DFT results

bare monoclinic HfO2(001), surface Hf atom (bonded to 6 O, and to Cl of the adsorbate; 1.1 Å below the adsorbate-free surface's top heavy atom) beside intact adsorbed HfCl4, coverage 0.95 per nm² / HSE06 ΔSCF on r2SCAN+rVV10 geometries (remark: its lab check passed, but had no case like this; the surface is metastable, as it has a lower form; partly dissociated, with a bond stretched by over 18%; its calibration, in a metal, may not carry over; a bond of the surface opens; less sure for a transition metal in a compound) / core-level Hf 4f7/2 binding energy (from the vacuum level of the adsorbate-free surface, calibrated to one measured line): 22.26 eV